r2SCAN+rVV10 predicts that tetragonal Ba2Ag4GeBi3 (P-4m2) has an average imaginary part of the interband relative permittivity (800–2500 nm) of 19.

r²SCAN predicts that Fe2GeSi (P4/mmm) has an average imaginary part of the interband relative permittivity (800–2500 nm) of 19.

r²SCAN predicts that monoclinic Ba2In3Sn (Cm) has an average imaginary part of the interband relative permittivity (800–2500 nm) of 25.

r²SCAN gives tetragonal Co2NiIr (I-4m2) an average imaginary part of the interband relative permittivity (800–2500 nm) of 50.

r²SCAN predicts that hexagonal Sc3PdGa5 (P-62m) has an average imaginary part of the interband relative permittivity (800–2500 nm) of 27.

r²SCAN predicts that hexagonal HfPdAl (P-62m) has an average imaginary part of the interband relative permittivity (800–2500 nm) of 29.

r²SCAN predicts that Zr6RhIn2 (P-62m) has an average imaginary part of the interband relative permittivity (800–2500 nm) of 33.

r²SCAN gives orthorhombic HfZr4N6 (Cmcm) an average imaginary part of the interband relative permittivity (800–2500 nm) of 15.

r²SCAN predicts that CaPd6Ag5 (Immm) has an average imaginary part of the interband relative permittivity (800–2500 nm) of 19.

r²SCAN gives orthorhombic TaVB (Pnma) an average imaginary part of the interband relative permittivity (800–2500 nm) of 41.

r²SCAN gives tetragonal CoPdIn2 (P4/mmm) an average imaginary part of the interband relative permittivity (800–2500 nm) of 14.

r²SCAN predicts that orthorhombic ScRhSn2 (Cmcm) has an average imaginary part of the interband relative permittivity (800–2500 nm) of 28.

r²SCAN predicts that tetragonal Ti5MoZn2 (I4/mmm) has an average imaginary part of the interband relative permittivity (800–2500 nm) of 36.

r²SCAN gives orthorhombic BaInSn3 (Cmcm) an average imaginary part of the interband relative permittivity (800–2500 nm) of 18.

r2SCAN+rVV10 gives rhombohedral AuSnGeAs (R3m) an average imaginary part of the interband relative permittivity (800–2500 nm) of 17.

r²SCAN gives monoclinic Ba2In3Sn2 (C2/m) an average imaginary part of the interband relative permittivity (800–2500 nm) of 35.

r²SCAN gives tetragonal V2Ru3In (P4/mmm) an average imaginary part of the interband relative permittivity (800–2500 nm) of 34.

r²SCAN gives monoclinic Y6BiAs2P3 (C2/m) an average imaginary part of the interband relative permittivity (800–2500 nm) of 7.6.

r²SCAN predicts that orthorhombic BaMgIn2Sn (Imm2) has an average imaginary part of the interband relative permittivity (800–2500 nm) of 27.

r²SCAN predicts that monoclinic Ba2ZnIn3 (Cm) has an average imaginary part of the interband relative permittivity (800–2500 nm) of 21.

r²SCAN gives monoclinic La5Pt5Au2 (C2/m) an average imaginary part of the interband relative permittivity (800–2500 nm) of 31.

r²SCAN predicts that tetragonal LaTcSi (P4/nmm) has an average imaginary part of the interband relative permittivity (800–2500 nm) of 35.

r²SCAN gives hexagonal SrCo2Ga9 (P6/mmm) an average imaginary part of the interband relative permittivity (800–2500 nm) of 24.

r²SCAN gives monoclinic YAuSi3 (P2/m) an average imaginary part of the interband relative permittivity (800–2500 nm) of 29.

r²SCAN predicts that orthorhombic Ir2ZnB (Cmcm) has an average imaginary part of the interband relative permittivity (800–2500 nm) of 21.

r²SCAN gives monoclinic Ba3Ir2Si4 (C2/m) an average imaginary part of the interband relative permittivity (800–2500 nm) of 25.

r²SCAN gives tetragonal TiTa2B2 (P4/mbm) an average imaginary part of the interband relative permittivity (800–2500 nm) of 29.

r²SCAN gives tetragonal PrZn2Al2 (I4/mmm) an average imaginary part of the interband relative permittivity (800–2500 nm) of 31.

r²SCAN gives tetragonal MnRhPdAl (I-4m2) an average imaginary part of the interband relative permittivity (800–2500 nm) of 35.

r²SCAN predicts that orthorhombic Ca2AuSn3 (Fmmm) has an average imaginary part of the interband relative permittivity (800–2500 nm) of 22.

r²SCAN predicts that hexagonal ScNbSnC (P-6m2) has an average imaginary part of the interband relative permittivity (800–2500 nm) of 33.

r²SCAN predicts that monoclinic Ba3In2Sn2 (C2/m) has an average imaginary part of the interband relative permittivity (800–2500 nm) of 14.